First-principles data

Within DFT (r2SCAN), CaNi4O8 [R-3m] (-1.5% uniaxial strain along [0001], other dimensions held) (remark: without LO-TO splitting) is found to have a top zone-centre optical mode of 643 cm^-1. Cr2Ir [Fd-3m] was studied in DFT (r2SCAN), where its density of states within about 0.2 eV of the Fermi energy equals 0.645 states/eV per atom. Within DFT (PBEsol), Cs$_{2}$YLuS$_{4}$ (cesium yttrium lutetium sulfide) [P-3m1, no. 164] (on the lattice of Cs2LaLuS4) is found to have a lowest zone-center optical phonon frequency (negative if imaginary) of 35.84 cm^-1, an average electronic part of the relative permittivity of 5.125, a directionally averaged long-wavelength refractive index of 2.264 and a n$_{e}$ − n$_{o}$ of -0.157. stannite Cu2ZnSiTe4 [I-42m] (-1.5% uniaxial strain along [110]) was studied in DFT (r2SCAN), where its energy difference ΔE with respect to the unstrained lattice equals 1.421 meV atom⁻¹ and its uniaxial tensile stress (negative in compression) equals -1.149 GPa. intermetallic NiSn [P6$_{3}$/mmc, no. 194] (on the lattice of IrSn) was studied in hybrid DFT (HSE06), where its theoretical energy band gap equals 0.00 eV. Within mTASK, ordered NaGaS$_{0.5}$Se$_{1.5}$ [C2, no. 5] is found to have an electron band mass of 0.68 m0. SnS$_{2}$ (tin sulfide) [Pbca, no. 61] was studied in hybrid DFT (HSE06), where its theoretical min. direct gap equals 1.052 eV. When SnS2 (CdI2 type (C6), P-3m1) is measured, the smallest direct gap is 2.88 eV (direct transition, optical absorption). ordered BaAg$_{4}$Zn$_{0.5}$Hg$_{0.5}$ [P-6m2, no. 187] was studied in DFT (PBEsol), where its elastic tensor component C$_{33}$ equals 117.4 GPa, its elastic tensor component C$_{44}$ equals 22.64 GPa, its ν (Hill average) equals 0.346, its longitudinal acoustic velocity (polycrystalline average) equals 3.361 km/s, its speed of sound (shear waves, polycrystal) equals 1.630 km/s and its Debye temperature from elastic constants equals 194.9 K. Hf$_{2}$Ti$_{2}$CN$_{2}$ [Imm2, no. 44] was studied in DFT (PBEsol), where its Debye temperature from elastic constants equals 534.3 K. Within DD-r2SCANH, GeBiTe2Se [C2] (+1% biaxial strain in the (001) plane) is found to have a theoretical min. direct gap of 0.753 eV. Within DFT (r2SCAN), Ti3W5 [Im-3m] is found to have an electron-phonon resistivity at 300 K of 18.2 μΩ-cm. Within HSE12s, LiPdP (lithium palladium phosphide) [F-43m, no. 216] is found to have an atomic volume of 14.6 Å^3/atom. KNa$_{2}$Au$_{3}$P$_{2}$ (potassium sodium gold phosphide) [R-3m, no. 166] (+4.5% shear strain between [1-100] and [0001]) was studied in hybrid DFT (HSE06), where its theoretical energy band gap equals 0.87 eV. Within DFT (PBEsol), Sc2IrCu [Immm] is found to have a density of states within about 0.4 eV of the Fermi energy of 0.599 states/eV per atom. Na$_{2}$LiRhCl$_{6}$ (sodium lithium rhodium chloride) [R3, no. 146] (+1.6% uniaxial strain along [0001]) was studied in hybrid DFT (HSE06), where its theoretical energy band gap equals 3.73 eV. hcp Lu (+2% biaxial strain in the (11-20) plane) was studied in hybrid DFT (HSE06), where its density of states within about 0.2 eV of the Fermi energy equals 1.611 states/eV per atom, its average v$_{F}$ equals 3.086 10⁵ m/s, its energy difference ΔE with respect to the unstrained lattice equals 5.066 meV atom⁻¹ and its average in-plane stress (tensile positive) equals 1.358 GPa. Within PET-MAD-S 1.6 (machine-learned potential), intermetallic NbRh$_{2}$Pt [P4/mmm, no. 123] is found to have an atomic volume of 14.8 Å^3/atom. Within MS-PBEl, LiVOsSn [F-43m] is found to have a harmonic mean of the directional hole effective masses of 0.545 m0. TiGaSi (titanium gallium silicide) [Cmcm, no. 63] (+1.2% biaxial strain in the (001) plane) was studied in PBEsol+DMFT, where its theoretical energy band gap equals 0.00 eV. Within DFT (r2SCAN), Mg$_{2}$CdHg$_{4}$S$_{7}$ (magnesium cadmium mercury sulfide) [R3m, no. 160] is found to have an atomic volume of 25.0 Å^3/atom. Within optB86b-vdW, Tl$_{3}$SbS$_{3}$ [Cm, no. 8] is found to have a theoretical energy band gap of 0.00 eV. Measurements on Tl3SbS3 (R3m) find a band gap of 1.48 eV (direct). ZnGe2 [Fm-3m] was studied in DFT (r2SCAN) (remark: doubtful: the k-mesh, or the interpolation on it, may be too coarse), where its density of states within about 0.2 eV of the Fermi energy equals 0.148 states/eV per atom and its average v$_{F}$ equals 7.976 10⁵ m/s. NbAs (niobium arsenide) [I4$_{1}$md, no. 109] (+2% biaxial strain in the (110) plane) was studied in DFT (r2SCAN), where its lowest zone-center optical phonon frequency (negative if imaginary) equals 141.7 cm^-1. Within DFT (PBEsol), intermetallic BaSrAuGa [R3m, no. 160] (on the lattice of BaSrIrGa) is found to have an electron-phonon resistivity at 300 K of 118.2 μΩ-cm.